First-principles data

Q: What does DFT-r2SCAN give for tetragonal GaCuZr4 (I422)?
A: The r2SCAN resistivity of a square wire of width 8 nm at 300 K, including any spin-orbit correction is 90.1 micro-ohm cm, the τ_Drude (300 K, r2SCAN, SOC-corrected where applicable) is 8.2 fs, the electron-phonon resistivity at 77 K in the Ziman approximation is 16.66 micro-ohm cm, the Drude plasma energy at the r2SCAN level, with any correction for the spin-orbit interaction is 2.48 eV, the d ln ρe-ph/dT at T = 300 K (r2SCAN, SOC-corrected where applicable) is 0.355 % per K and the ρ_max/ρ_min over directions (r2SCAN, SOC-corrected where applicable) is 1.54.

Task: estimate the DFT-HSE06 result for La5AlSi2O13 (Pm).
Answer: calculated band gap Eg 6.11 eV

Task: estimate the DFT-r2SCAN result for the (211) orthorhombic PtHo surface (Pnma).
Answer: work function φ 3.40 eV

Q: What does DFT-PBEsol give for rhombohedral Ga3NiHf2 (R-3m)?
A: The elastic shear modulus is 84 GPa and the Young's modulus of elasticity is 212 GPa.

Task: estimate the DFT-HSE06 result for tetragonal InO (I4/mmm).
Answer: a-axis lattice thermal conductivity at 300 K (BTE, HSE06) 23.94 W m⁻¹ K⁻¹, κL along b at 300 K (BTE, HSE06) 23.94 W m⁻¹ K⁻¹, lattice thermal cond. κ_latt ∥ c (T = 300 K, HSE06, Boltzmann eq.) 20.25 W m⁻¹ K⁻¹, Λ at κ_cum/κL = 0.5 (HSE06 phonon BTE, 300 K) 117.8 nm, orientation-averaged phonon thermal conductivity at 300 K excluding phonon-isotope scattering (BTE with the HSE06 hybrid functional) 22.73 W m⁻¹ K⁻¹ and relative contribution of four-phonon processes to the scattering of heat-carrying modes at 300 K, from the Boltzmann transport equation with HSE06 6.0 %

Task: estimate the Boltzmann equation in r2SCAN+rVV10, with Zn's mass set to 115 result for orthorhombic ZnMg3Se4 (Pmn21) (temperature: 300, mass of: Zn, mass: 115.0).
Answer: relative coherence contribution to the lattice thermal conductivity at 300 K (BTE, r2SCAN, one element's mass changed) 1.44 %, 4-phonon to total scattering rate ratio τ_4ph⁻¹/τ_tot⁻¹ for heat-carrying modes with one element's mass rescaled (phonon BTE, r2SCAN, 300 K) 14.6 %, Λ50 at 300 K (phonon BTE, r2SCAN, mass of one element changed) 111.2 nm, a-axis lattice thermal conductivity κ_lat at 300 K with mass substitution on one element (r2SCAN, phonon BTE) 8.06 W m⁻¹ K⁻¹, b-axis lattice thermal conductivity at 300 K (BTE, r2SCAN) with the atomic mass of one element changed 7.26 W m⁻¹ K⁻¹ and phonon thermal conductivity in the c direction at 300 K from the BTE with r2SCAN force constants and one element assigned a different mass 8.30 W m⁻¹ K⁻¹

Task: estimate the r2SCAN+rVV10 result for tetragonal BiAl2As (I-42d).
Answer: crystallographic density Dx 5.23 g/cm3, signed distance to the hull of all other phases (positive above) 44 meV atom⁻¹ and cohesive energy (E_coh) 3.53 eV/atom

Q: What does r2SCAN+rVV10 give for NaNdBr4 (P2/c)?
A: The ΔEf is -2.00 eV/atom.

Task: estimate the DFT-r2SCAN result for monoclinic Mn3ReAs4 (Pm).
Answer: total magnetic moment per atom 1.25 Bohr magnetons per atom

Task: estimate the r2SCAN+U result for monoclinic Pt3Cd2O8 (C2/m).
Answer: ΔEf -0.95 eV/atom

Q: What does DFT-r2SCAN give for the (112) surface of DyRh2Si2 (P4/nmm)?
A: The surface energy per unit area is 1.56 J m-2.

Q: What does r2SCAN, at 300 K with vibrations give for Zr3Mn4Ge4 (Immm)?
A: The mean atomic volume at T = 300 K (r²SCAN, lattice vibrations included) is 16.86 Å3/atom.

Q: What does DFT-r2SCAN give for rhombohedral Sb10S3 (R-3m)?
A: The photon-energy span of the hyperbolic band is 0.00 eV, the chroma C* is 2, the L* colour parameter is 81, the a* is 1, the CIE b* is -2 and the flat-surface absorptance averaged over the solar spectrum is 44 %.

Q: What does DFT-r2SCAN give for cubic IrEuNaH6 (F-43m)?
A: The crystallographic density Dx is 6.20 g/cm3, the signed distance to the hull of all other phases (positive above) is -52 meV atom⁻¹ and the cohesive energy (E_coh) is 3.35 eV/atom.

Q: What does DFT-HSE06 give for orthorhombic HfSiO4 (Cmmm)?
A: The calculated Eg (direct) is 3.52 eV.

Task: estimate the DFT-HSE06 result for monoclinic GaSr2GeP (P21/m).
Answer: calculated band gap Eg 0.42 eV